Calculated properties

PBE predicts that Cd2Pb8S5Te5 [Cm] (+1% uniaxial deformation along [100]) has an E_strain of 0.420 meV per atom and a uniaxial normal stress (compression negative) of 0.471 GPa.

PBEsol gives CoCuPd [P-3m1] a magnetic moment per atom of 0.6 μ_B/atom.

PET-OMat-S (machine-learned potential) gives BaSn2Zn2 [P4/nmm] ((001) plane strained biaxially by +2%, remaining dimensions unchanged) an E_strain of 5.712 meV per atom and a mean in-plane stress σ_∥ (positive = tensile) of 1.674 GPa.

LDA predicts that AlNbO6Sr2 [P4/mmm] ((001) plane strained biaxially by +1.6%, remaining dimensions unchanged) has an average nearest-neighbor distance ⟨d_NN⟩ of 2.074 angstrom, a smallest first-neighbour distance of niobium of 1.940 angstrom and a d_max from Nb to its first coordination shell of 1.976 angstrom.

PBE gives wurtzite InSb (remark: doubtful) an isotropic shear modulus μ (Hill approximation) of 18.74 GPa, a Hill-averaged Young's modulus of 48.25 GPa, a single-crystal elastic constant C11 of 64.77 GPa, a single-crystal elastic constant C12 of 28.78 GPa, a single-crystal elastic constant C13 of 18.95 GPa and a single-crystal elastic constant C33 of 77.84 GPa. When InSb (F-43m) is measured, the shear modulus is 23 GPa (isotropic average). When InSb (zincblende, F-43m) is measured, the Young's modulus is 61.9 GPa (isotropic polycrystal average).

PBE gives HfO6Pb2Ti [P4/mmm] an atomic volume of 14 Å³ per atom.

PBE gives AsIn3PSb [Cm] ((001) plane strained biaxially by -3.6%, remaining dimensions unchanged) an average nearest-neighbor distance ⟨d_NN⟩ of 2.597 angstrom, a smallest first-neighbour distance of phosphorus of 2.527 angstrom and a d_max from P to its first coordination shell of 2.569 angstrom.

r2SCAN predicts that InN3Sc2 [I4/mmm] (with the lattice vectors of YSc2N3) has a single-crystal elastic constant C33 of 261.5 GPa, a single-crystal elastic constant C44 of 137.9 GPa, a ν_H of 0.210, a speed of sound (longitudinal, polycrystalline) of 7.461 km s⁻¹, a polycrystalline shear wave velocity of 4.521 km s⁻¹ and a Debye temperature Θ_D from the average sound velocity of 638.6 K.